hexagonal MgNiP [P-6m2, No. 187] was studied in DFT-PBEsol, where its energy of formation equals -0.61 eV per atom.
monoclinic AlInSi2O7 [C2, No. 5] was studied in DFT-PBEsol, where its energy of formation equals -2.61 eV per atom.
cubic MgScCu4 [F-43m, No. 216] was studied in DFT (LDA), where its energy of formation equals -0.25 eV per atom.
Within PET-OMAD-S (machine-learned potential), TiPd2Sb [P4/mmm] is found to have an energy of formation of -0.52 eV per atom.
trigonal Hf3S5Te [P31m, No. 157] was studied in r2SCAN+rVV10, where its energy of formation equals -1.72 eV per atom.
rhombohedral LuAuO2 [R-3m, No. 166] was studied in DFT-HSE06, where its energy of formation equals -2.33 eV per atom.
Pb2CdS3 [Cmcm] was studied in DFT-HSE06, where its energy of formation equals -0.58 eV per atom.
Within DFT (LDA), BaLaIr2Ge6 [Amm2] is found to have an energy of formation of -0.68 eV per atom.
orthorhombic Ti2HfSn [Cmcm, No. 63] was studied in r2SCAN+SOC, where its energy of formation equals -0.34 eV per atom.
Within DFT-PBEsol, rhombohedral K3Ag3Bi2 [R-3m, No. 166] is found to have an energy of formation of -0.24 eV per atom.
cubic PdCuGa2 [Fm-3m, No. 225] was studied in RPA@r2SCAN, where its energy of formation equals -0.34 eV per atom.
Within DFT-PBEsol, Pb4MgS5 [R-3m] is found to have an energy of formation of -0.71 eV per atom.
trigonal Be3Hg5S6Se2 [P3m1, No. 156] was studied in DFT-HSE06, where its energy of formation equals -0.43 eV per atom.
Within DFT-r2SCAN, Mg5ZnTe6 [P-31m] is found to have an energy of formation of -0.86 eV per atom.
Within PET-MAD-S 1.6 (machine-learned potential), cubic Al4PN3 [P-43m, No. 215] is found to have an energy of formation of -1.13 eV per atom.
Within DFT-PBEsol, Au2AgCuIn2 [P-4m2] is found to have an energy of formation of -0.01 eV per atom.